the aqueous cleavage of the Si-H bond of SiH2(GeH3)-H (a cluster model of SiGe) by NH2O⁻ (3 further explicit waters, etchant at 1 mol/L, associative path) was studied in PBE0-D3(BJ)/SMD//B3LYP-D4 (remark: this method missed its lab check; the change with temperature is unreliable), where its base-10 logarithm of the per-bond Eyring rate in s⁻¹ at 80 °C and an etchant concentration of 1 mol L⁻¹ equals 1.2.